DFT results

compound, functional, remark, result
rhombohedral GeSb2Te4(0001) with a hexagonal GaS(0001) overlayer, r2SCAN+rVV10, -, ideal work of separation 0.215 J/m^2; minimum atom–atom distance between film and substrate 3.68 Å; interfacial dipole shift 0.00303 eV
"orthorhombic Ag3Sn(100) with a fcc Au(111) overlayer, lattice match 3", r2SCAN+rVV10, -, ideal work of separation 2.04 J/m^2; minimum atom–atom distance between film and substrate 2.67 Å; work function of Au minus that of Ag3Sn 0.720 eV
interface between Cu(001) and TiO2-ended cubic perovskite-structured BaTiO3(001), r2SCAN+rVV10, this method failed a lab check: a work of adhesion's change between two substrates, ideal work of separation 1.34 J/m^2; W_ad (capped at 2γ_metal) 1.34 J/m^2; wetting angle θ 110 degrees
hexagonal CdS(11-20) with a rock-salt TbN(100) overlayer, r2SCAN+rVV10, -, ideal work of separation 0.750 J/m^2; minimum atom–atom distance between film and substrate 2.36 Å; interfacial dipole shift -1.96 eV
"hexagonal PtSb(10-11) with a hexagonal Zr(10-10) overlayer, lattice match 3", r2SCAN+rVV10, -, ideal work of separation 3.81 J/m^2; minimum atom–atom distance between film and substrate 2.55 Å; work function of Zr minus that of PtSb -1.19 eV
orthorhombic SnS(100) with a tetragonal SnO(001) overlayer, r2SCAN+rVV10, -, ideal work of separation 0.318 J/m^2; minimum atom–atom distance between film and substrate 3.78 Å; interfacial dipole shift 0.0272 eV
Fm-3m Na2O(110) on Fm-3m RbH(100), r2SCAN+rVV10, -, ideal work of separation 0.337 J/m^2; minimum atom–atom distance between film and substrate 2.36 Å; interfacial dipole shift 0.987 eV
rhombohedral NiBr2(0001) with a trigonal MgI2(0001) overlayer, r2SCAN+rVV10, -, ideal work of separation 0.181 J/m^2; minimum atom–atom distance between film and substrate 3.80 Å; interfacial dipole shift -0.0230 eV
monoclinic Ga2Se3(010) with a tetragonal CuAlSe2(110) overlayer, r2SCAN+rVV10, -, ideal work of separation 1.16 J/m^2; minimum atom–atom distance between film and substrate 2.39 Å; interfacial dipole shift 0.594 eV
P63mc BeO(10-10) on Fm-3m NaBr(100), r2SCAN+rVV10, -, ideal work of separation 0.692 J/m^2; minimum atom–atom distance between film and substrate 2.35 Å; interfacial dipole shift 0.416 eV
trigonal CaI2(0001) with a rhombohedral Sb(0001) overlayer, r2SCAN+rVV10, this method failed a lab check: work of separation, ideal work of separation 0.215 J/m^2
tetragonal Rb2CaH4(001) with a cubic KCl(100) overlayer, r2SCAN+rVV10, -, ideal work of separation 0.393 J/m^2; minimum atom–atom distance between film and substrate 2.87 Å; interfacial dipole shift 0.685 eV
trigonal BeF2(10-11) with a cubic NaCl(110) overlayer, r2SCAN+rVV10, -, ideal work of separation 0.516 J/m^2; minimum atom–atom distance between film and substrate 1.98 Å; interfacial dipole shift -0.358 eV
rhombohedral NaHoS2(0001) with a cubic SnTe(111) overlayer, r2SCAN+rVV10, -, ideal work of separation 0.585 J/m^2; minimum atom–atom distance between film and substrate 2.89 Å; interfacial dipole shift 2.70 eV
"orthorhombic NiSi(001) with a cubic TaC(100) overlayer, lattice match 2", r2SCAN+rVV10, -, ideal work of separation 2.23 J/m^2; minimum atom–atom distance between film and substrate 1.89 Å; work function of TaC minus that of NiSi -0.880 eV
tetragonal LaCuOSe(102) with a cubic SrF2(110) overlayer, r2SCAN+rVV10, -, ideal work of separation 0.727 J/m^2; minimum atom–atom distance between film and substrate 2.37 Å; interfacial dipole shift -1.21 eV
P-6m2 MoP(10-11) on Fm-3m MgO(100), r2SCAN+rVV10, this method failed a lab check: work of separation, ideal work of separation 0.827 J/m^2
rhombohedral RbHoSe2(10-14) with a HfO2(011) [Pbca] overlayer, r2SCAN+rVV10, -, ideal work of separation 1.27 J/m^2; minimum atom–atom distance between film and substrate 2.18 Å; interfacial dipole shift 0.155 eV
monoclinic Ba3As14(010) with an InSe(0001) [P63/mmc] overlayer, r2SCAN+rVV10, -, ideal work of separation 0.160 J/m^2; minimum atom–atom distance between film and substrate 3.26 Å; interfacial dipole shift 0.0662 eV
fcc Al(100) with an orthorhombic SrNbO3(010) overlayer, r2SCAN+rVV10, -, ideal work of separation 1.93 J/m^2; minimum atom–atom distance between film and substrate 1.93 Å; work function of SrNbO3 minus that of Al -2.43 eV
cubic SrO(100) with a fcc Th(100) overlayer, r2SCAN+rVV10, this method failed a lab check: work of separation, ideal work of separation 1.43 J/m^2
C49 ZrSi2(010) with a fcc Cu(100) overlayer, r2SCAN+rVV10, -, ideal work of separation 4.25 J/m^2; minimum atom–atom distance between film and substrate 2.37 Å; work function of Cu minus that of ZrSi2 0.420 eV
rhombohedral MgCN2(01-12) with a chalcopyrite MgGeAs2(100) overlayer, r2SCAN+rVV10, -, ideal work of separation 0.512 J/m^2; minimum atom–atom distance between film and substrate 2.15 Å; interfacial dipole shift 0.976 eV
interface between Pt(001) and olivine-structured Mg2SiO4(100), r2SCAN+rVV10, this method failed a lab check: a work of adhesion's change between two substrates, ideal work of separation 1.08 J/m^2; W_ad (capped at 2γ_metal) 1.08 J/m^2; wetting angle θ 125 degrees
cubic SrO(100) with a cubic TmMg(100) overlayer, r2SCAN+rVV10, this method failed a lab check: work of separation, ideal work of separation 1.79 J/m^2
P63/mmc BN(0001) on F-43m CdS(110), r2SCAN+rVV10, -, ideal work of separation 0.253 J/m^2; minimum atom–atom distance between film and substrate 3.29 Å; interfacial dipole shift -0.290 eV
Nb(110) on S-ended Ti2SC(0001) (211 MAX structure), r2SCAN+rVV10, -, ideal work of separation 3.40 J/m^2; W_ad (capped at 2γ_metal) 3.40 J/m^2; wetting angle θ 68.2 degrees; vertical distance across the interface 1.99 Å
rhombohedral ZrCl2(0001) with a trigonal MgBr2(0001) overlayer, r2SCAN+rVV10, -, ideal work of separation 0.192 J/m^2; minimum atom–atom distance between film and substrate 3.54 Å; interfacial dipole shift 0.0319 eV
hexagonal MoTe2(0001) with a cubic K2SnCl6(111) overlayer, r2SCAN+rVV10, -, ideal work of separation 0.245 J/m^2; minimum atom–atom distance between film and substrate 3.80 Å; interfacial dipole shift -0.0460 eV
tetragonal Ga2Te5(100) with a chalcopyrite CaGeN2(110) overlayer, r2SCAN+rVV10, -, ideal work of separation 0.618 J/m^2; minimum atom–atom distance between film and substrate 2.02 Å; interfacial dipole shift -0.504 eV
P-3m1 ZrS2(0001) on P21/m V2O5(001), r2SCAN+rVV10, -, ideal work of separation 0.200 J/m^2; minimum atom–atom distance between film and substrate 3.11 Å; interfacial dipole shift -0.686 eV
P4/mbm RbAlF4(001) on Cmcm NaAlF4(010), r2SCAN+rVV10, -, ideal work of separation 0.272 J/m^2; minimum atom–atom distance between film and substrate 2.39 Å; interfacial dipole shift -0.921 eV